{"compound": "manganese segregated at the Ru(0001)∥N-terminated WC-type TaN(0001) coincidence interface", "system": "solute coverage 1 atom per 1.01 nm², 16:13 coincidence cell, 13.9° rotation, TaN strained 2.2% and 2.2%", "method": "PBEsol", "remark": "not checked against measurements; an idealized interface, with no sites tried inside the TaN", "minimum segregation energy over all sites, relative to a substitutional site in bulk Ru (negative if bound) [eV]": -0.66}
{"compound": "hexagonal WC", "space_group": "P-6m2", "system": "In hopping between interstitial positions", "method": "optB86b-vdW on r2SCAN geometries", "remark": "not checked against measurements", "migration barrier within the (001) plane [eV]": 1.61, "solution energy at the highest saddle point, relative to bulk In [eV]": 15.85, "true interstitial energy above the ground-state configuration on a host lattice site [eV]": 1.39, "activation energy for migration as a true interstitial, with no stop on a host atom's site [eV]": 3.09}
{"compound": "unsupported slab model of β-Ga2O3(100) built from 6 cation layers of the C2/m crystal", "system": "Miller indices for a 12.2 × 3.0 × 5.8 Å cell, 2×1 supercell, unpassivated, 2 Zn_Ga + 1 V_O per 35 Å² cell, dopants in the subsurface cation layer", "method": "r2SCAN on r2SCAN+rVV10 geometries", "remark": "the same calculation in r2SCAN+rVV10 missed its lab check", "zinc segregation energy relative to the mid-slab position, negative values favorable [eV per Zn]": -0.042}
{"compound": "bixbyite In2O3", "system": "V_In-Sn_In pair, In sites with 6 O ligands, mean bond length 2.18 Å, and 6 O ligands, mean bond length 2.19 Å, net spin moment 1 μB when the charge is -1 and 0 μB when it is -2, metastable geometry at charge -2", "method": "HSE06", "remark": "one charge is never the lowest (negative U); such energies were too low in their lab check", "vertical excitation energy from the defect level to the CBM, initial charge state -2 [eV]": 1.87}
{"compound": "hafnon (HfSiO4)", "system": "Ti_Hf-P_Si pair, charge -2, spin 1/2, about C1 symmetry, nucleus: Ti with 7 O at 2.05 to 2.55 Å, part of the defect and with the most spin", "method": "DD-PBE0 on HSE06 geometries", "remark": "not checked against measurements", "quadrupole coupling constant eQV_zz/h for titanium-47 [MHz]": -42.5}
{"compound": "orthorhombic PdSi", "space_group": "Pnma", "system": "freestanding nanowire (growth direction [100], diameter 0.64 nm), 12 atoms per unit cell, composition Pd6Si6", "method": "PBEsol + non-self-consistent spin-orbit coupling on rescaled r2SCAN geometries", "DOS at EF [states/(eV atom)]": 0.568}
{"compound": "gas-phase abstraction Ni(tmeda)Cl2 + NH2 → Ni(CH3N(CH2)CH2CH2N(CH3)CH3)Cl2 + NH3", "system": "tmeda: tetramethylethylenediamine", "method": "r2SCAN-D4//ωB97X-D3(BJ) (ωB97X-V for some structures)", "remark": "the same calculation in ωB97M-V missed its lab check on activation energies; spin-contaminated", "activation enthalpy at 298 K relative to the separated reactants on the doublet surface [kJ/mol]": -9.3}
{"compound": "rock-salt MgO", "system": "Li_Mg-Ga_Mg pair, charge +1, spin 1/2, about Cs symmetry, nucleus: Mg with 6 O at 2.00 to 2.22 Å, 2.22 Å from the atom with the most spin", "method": "PBEsol on HSE06 geometries", "remark": "HSE06, which gave the structure, may spread the hole too far; the isotropic part lacks core polarization", "isotropic hyperfine constant a(²⁵Mg) [MHz]": 2.33, "axial component b of the ²⁵Mg hyperfine tensor (A∥ = A_iso + 2b) [MHz]": -0.35}
{"compound": "tetragonal Os2Al3", "space_group": "I4/mmm", "system": "freestanding nanowire (growth direction [100], diameter 0.63 nm), wire stoichiometry Al4Os3, 7-atom 1D unit cell, alternative spin state, summed moment 0.61 μB/cell, max. local moment 0.44 μB", "method": "r²SCAN", "remark": "magnetic here, unlike the bulk, perhaps spuriously; functionals differ widely on its moments", "relative energy per cell of 7 atoms (reference spin state: largest moment 0.43 μB, sum of moments 0.61 μB) [eV]": 0.00}
{"compound": "the reaction SiI3CH3* → SiI2CH3* + I* on Si-terminated HfSi(210) (axes b < c < a)", "method": "r2SCAN+rVV10//rev-vdW-DF2", "remark": "not checked against measurements; an adsorbate has partly split", "energy of reaction with all species adsorbed separately [eV]": -0.95}
{"compound": "reaction Ru(cymene)(tmm)* → Ru(cyclo[C(CH(CH3)2)CHCHC(CH2)CHCH])(tmm)* + H* on Ru(0001) precovered with 7.5 NH per nm²", "system": "1.59 nm² cell, cymene: p-cymene, tmm: trimethylenemethane", "method": "rev-vdW-DF2", "remark": "this method missed its lab check on clean surfaces' barriers; the layer has a lower arrangement that the search missed", "activation energy from the adsorbed reactant [eV]": 0.74}
{"compound": "wurtzite-phase ZnO (10-10), bare prior to replacing O with 2 Cl (4.5 per square nanometre)", "system": "recoil ejection of ZnCl from the surface, kick along the outward surface normal applied to ZnCl as a unit, bridging ligands included, 1 Zn-O, 2 Zn-Cl and 1 Cl-Zn surface bonds, Zn 1.23 Å beneath the topmost atom, 1.34 nm² supercell, T = 0 K", "method": "PBEsol on r2SCAN geometries", "remark": "not checked against measurements", "unrelaxed removal energy of neutral ZnCl (all atoms fixed) [eV]": 6.14}
{"compound": "thermal ALD of ZrAl3 on Al-terminated D023-ZrAl3(110) from ZrF4, then Al(CH3)3, then H2", "system": "doses: 10 Pa for 2 s then 100 Pa for 10 s then 100 Pa for 10 s, with 5 s purges", "method": "a mean-field microkinetic model on RPBE//rev-vdW-DF2 (worse than guessing on published processes)", "remark": "this model missed its lab check; saturation is unsure, as dense layers rebuild the surface; the cycles deposit an excess of the co-reactant's metal, with solid C favoured; the co-reactant alone keeps depositing its own metal", "net number of Al atoms deposited per unit area per cycle at 400 °C [atoms/nm²]": 23, "net number of Zr atoms deposited per unit area per cycle at 400 °C [atoms/nm²]": 0.025}
{"compound": "the aqueous cleavage of the Si-N bond of Si(NH2)2-NH in the ring Si(NH2)2NH(SiH2NH)3 (a cluster model of silicon nitride) by water (helped by H3PO4)", "system": "3 further explicit waters, etchant at 1 mol/L, associative path", "method": "ωB97M-V/SMD//B3LYP-D4", "remark": "this method missed its lab check", "ΔG_rel(TS7) vs. separated reactants, H transfer, 25 °C [kJ/mol]": -16.2, "free energy of the seventh intermediate, an adduct, with respect to the isolated reactants at 25 °C [kJ/mol]": -23.1, "Gibbs energy of the eighth transition state relative to the separated reactants (Si-N breaks, 25 °C) [kJ/mol]": -8.2, "Gibbs free energy change from the separated reactants to the product complex at 25 °C [kJ/mol]": -78.3}
{"compound": "2×1-reconstructed (100) face of germanium with each row consisting of identically oriented SH–Ge–Ge–H dimers", "system": "band of the antisymmetric Hf-N stretch of N bonded to two C and Hf (mixed with the rock of CH3 bonded to N; symmetric N-C stretch of CH3 bonded to N; one mode per cell) at the reacting site after the step S-H* + Hf(NMe2)4 → S-Hf(NMe2)3* + HNMe2, lateral cell size 1.3 nm²", "method": "r2SCAN+rVV10", "remark": "the product may have lower forms", "ν̃_harm [cm^-1]": 552, "harmonic wavenumber with deuterium substituted for hydrogen [cm^-1]": 489}
{"compound": "TMG on clean Au(111)", "system": "adsorbed without dissociation, 0.86/nm²", "method": "r2SCAN+rVV10", "remark": "the real surface's reconstruction is left out; at best metastable, as a reacted form is lower in r2SCAN+rVV10", "min. d(Ga–Au), adsorbate Ga to surface Au [Å]": 3.04, "largest Ga-C bond length change, adsorbed minus free molecule [Å]": 0.029}
{"compound": "(0001)-oriented hexagonal La2O3 with a hydroxylated surface carrying 10.0 OH sites per nm²", "system": "C atom (in C8H20N2OTa; bonded to 2 H, N and C; one of 2 alike) of the adsorbed product of the step O-Ta(NtBu)(NEt2)2* + H2O → O-Ta(NtBu)(NEt2)(OH)* + HNEt2 (earlier: Ta(NtBu)(NEt2)3 binds at O-H and loses NEt2 as HNEt2), coverage = 0.83/nm2", "method": "PBEsol ΔSCF on r2SCAN+rVV10 geometries", "remark": "its lab check passed, but had no case like this; one of several forms of this termination; the surface is metastable, as it has a lower form; the product may have lower forms; a little less sure, as it converged slowly", "C 1s binding energy (referenced to the vacuum level of the adsorbate-free surface, calibrated to one measured line) [eV]": 289.39}
{"compound": "Si0.5Ge0.5(100)-2×1:H (one per dimer atom) after H→Cl exchange at 6.5 per nm²", "system": "recoil ejection of SiCl from the surface, single trajectory, recoil energy 7.543 eV, whole SiCl group kicked along the outward surface normal, 3 Si–Ge bonds to the surface, group's Si atom 2.03 Å below the topmost atom, 1.22 nm² cell, 0 K", "method": "r2SCAN molecular dynamics", "restoring force on SiCl at 129.03 fs [eV/Å]": 0.51, "restoring force on SiCl at 159.54 fs [eV/Å]": 0.38, "restoring force on SiCl at 194.42 fs [eV/Å]": 0.18}
{"compound": "MoCl4···GeH3Cl product complex formed by gas-phase abstraction from MoCl5 by GeH3", "system": "triplet state", "method": "ωB97M-V//ωB97X-D3(BJ)", "remark": "not checked against measurements", "enthalpy change from the free reactants at 298 K [kJ/mol]": -279.4}
{"compound": "Ge•(Si₂Ge) dangling bond near the relaxed Si0.75Ge0.25(001)/SiO2 boundary", "system": "1.4 Å into the Si0.75Ge0.25 from interface 1, total charge 0, reaction: Ge• + H2O → Ge-OH + H", "method": "LC-ωPBE", "remark": "one path at one site in one model; the bonds that change differ from those named; the released atom ends up bonded, not free; more than one step, with one saddle converged; not checked against measurements", "forward activation energy [eV]": 1.91}
{"compound": "interstitial Mg atom in hydrogenated amorphous carbon (a-C:H) containing 36 at.% H", "system": "EF = (E_VBM + E_CBM)/2", "method": "r2SCAN+rVV10 on r2SCAN geometries", "remark": "not checked against measurements; the glass is a bond-switching model; no lower charge was tried", "charge state with the lowest formation energy [e]": 0.00}
{"compound": "rearranged amorphous Si3N4 with F and NH", "system": "one impact of a neutral 35 eV Ar atom, vertical incidence, aimed 0.1 Å from the highest Si, line passing 0.69 Å from an F at z = +0.6 Å and 0.10 Å from an Si at z = −0.8 Å (z up from the top), slab 0 K, depth below the host's top atom, negative above", "method": "r2SCAN molecular dynamics", "remark": "one trajectory, not a mean; a learned potential made the glass", "depth z of the projectile 1 fs into the simulation [Å]": -3.77, "depth z of the projectile 6 fs into the simulation [Å]": -3.12, "depth z of the projectile 11 fs into the simulation [Å]": -2.47, "depth z of the projectile 16.5 fs into the simulation [Å]": -1.83, "depth z of the projectile 17.7 fs into the simulation [Å]": -1.71, "depth z of the projectile 23.9 fs into the simulation [Å]": -1.23}
{"compound": "InGaZnO4 (R3m) with I on 6.25% of the O sites (3.1×10²¹ cm⁻³)", "system": "crystal with Ga and Zn in separate layers, periodic array of neutral dopants, site beside 1 Ga and 3 Zn, at the undoped r2SCAN lattice, no spin-orbit coupling", "method": "HSE06 on r2SCAN geometries", "remark": "not checked against measurements; the structure may be peculiar to so small a cell; its carriers are neither clearly free nor bound; the valence band edge is ill-defined", "calculated centroid of the I p-derived gap state above the VBM [eV]": 0.15, "calculated lower edge of the I p gap level relative to the VBM [eV]": -0.30, "calculated E_top − E_VBM of the I p level in the gap [eV]": 0.38, "occupied fraction of the I p-like level inside the energy gap [%]": 100, "fraction of the I p level in the band gap residing on I [%]": 35}
{"compound": "amorphous indium zinc oxide with an atomic In:Zn ratio of 1:5", "system": "Zn atom (bonded to 4 O; 3.13 Å from the defect) at an O vacancy holding one H (charge -1; as H on metal; the missing O was bonded to 4 Zn; nearest metals Zn at 1.9 Å, Zn at 1.9 Å, Zn at 2.0 Å, Zn at 2.5 Å and In at 3.0 Å)", "method": "r²SCAN", "remark": "such values missed their lab check; a learned potential made the glass; it may ionize in a larger cell; metals trap two of the electrons, and in HSE06 such forms are almost never as stable as charge +1", "QCC C_Q for Zn-67 [MHz]": 17.5, "EFG tensor asymmetry": 0.86}
{"compound": "O-site vacancy in amorphous quaternary Ga–Sn–Zn–O, Ga:Sn:Zn = 1:2:4", "method": "DD-PBE0", "remark": "a learned potential made the glass; not checked against measurements; in r2SCAN it would probably ionise first at most sites; a larger cell would probably lower r2SCAN's barrier at most sites", "std. dev. over sites of the lowest single-hop barrier for the vacancy to move, charge 0 [eV]": 0.97}
{"compound": "alpha-Al2O3", "space_group": "R-3c", "system": "F on O's site next to Zr on Al's site, charge -1, spin 1/2, about C1 symmetry, nucleus: Al with 5 O at 1.81 to 2.06 Å, 2.67 Å from the atom with the most spin", "method": "PBEsol on HSE06 geometries", "²⁷Al quadrupolar coupling constant [MHz]": -9.72, "site spin magnetisation (Voronoi-cell integration) [electrons]": 0.082}
{"compound": "aqueous cleavage of the Si-O bond of Si(OSiH3)2(O⁻)-OSiH3 (a cluster model of SiO2 in an alkali) by water (helped by H3PO4)", "system": "3 additional explicit water molecules, 1 M etchant, associative mechanism", "method": "B3LYP-D4/C-PCM", "remark": "this method missed its lab check", "Gibbs free energy increase at 25 °C between the two points that define the ωB97M-V barrier [kJ/mol]": 57.8}
{"compound": "amorphous Ga-Zn oxide (Ga:Zn = 1:5)", "system": "Ga atom (bonded to 4 O; 3.52 Å from the defect) at interstitial H (charge -1; as a hydroxyl; nearest metals Zn at 2.3 Å, Zn at 2.5 Å, Zn at 2.8 Å, Zn at 3.0 Å and Zn at 3.4 Å)", "method": "HSE06 on r2SCAN geometries", "remark": "such values missed their lab check; a learned potential made the glass; metals trap two of the electrons, and in HSE06 such forms are almost never as stable as charge +1; includes a lasting rearrangement of the glass", "C_Q (e²qQ/h) of ⁷¹Ga [MHz]": 14.9}
{"compound": "clean monoclinic ZrO2(-111)", "system": "ordered monolayer of the phosphonic acid C12H11O3P (R-PO(OH)2 → RPO3H* + H*, R = biphenyl-4-yl, H* on a surface anion), areal density 2.25 nm⁻², 1-molecule supercell", "method": "rev-vdW-DF2", "remark": "this kind of calculation missed its lab check; such tilts were far too large; protons moved, so the layer isn't quite the equation's product", "chain tilt with respect to the substrate normal [degrees]": 13}
{"compound": "amorphous indium zinc oxide with an atomic In:Zn ratio of 5:1", "system": "O atom (of a hydroxyl; neighbours In at 2.18 Å (which has 6 O), In at 2.29 Å (6 O), In at 2.56 Å (6 O); H at 0.975 Å; 0.97 Å from the defect) at interstitial H (charge +1; as a hydroxyl; nearest metals Zn at 2.5 Å, In at 2.6 Å, In at 2.7 Å, In at 2.9 Å and In at 3.1 Å), 1 eV broadening applied, energy calibrant: measured ZnO peak", "method": "r2SCAN with a full core hole", "remark": "such values missed their lab check; a learned potential made the glass", "O K-edge onset energy (σ = 0.25 Mb) [eV]": 533.31, "spectral centroid Ec of the oxygen K-edge absorption in the range 528 to 548 eV [eV]": 539.31, "location of the 1st of 3 maxima in the O K-edge absorption cross-section [eV]": 534.8, "O K-edge XAS peak position (peak 2 of 3) [eV]": 538.0, "energy of the 3rd of 3 absorption maxima at the oxygen K edge [eV]": 544.6}
{"compound": "amorphous In-Ga-Zn-O (In:Ga:Zn = 3:1:1)", "system": "In atom (bonded to 5 O; 3.92 Å from the defect) at interstitial H (charge +1; as a hydroxyl; nearest metals Zn at 2.4 Å, In at 2.6 Å, In at 2.7 Å, In at 2.8 Å and In at 3.4 Å)", "method": "HSE06 on r2SCAN geometries", "remark": "such values missed their lab check, which had only other elements; a learned potential made the glass", "nuclear quadrupole interaction constant C_Q(¹¹⁵In) [MHz]": 295}
{"compound": "hexagonal GeO2", "system": "Li_Ge", "method": "HSE06", "remark": "not converged with the cell's size; the host's gap may be too narrow", "ε(3+/2+) − Ev [eV]": 1.84, "Ec − ε(3+/2+) [eV]": 3.74}